Computed values

DFT-r2SCAN run on Sc-Ru-Zn compound Sc₆RuZn₅ (space group Cmmm) finished: N_3d(E_F) of Sc in states/(eV·Sc atom) = 0.89, N_4d(E_F) of Ru in states/(eV·Ru atom) = 0.23, N_3d(E_F) of Zn in states/(eV·Zn atom) = 0.017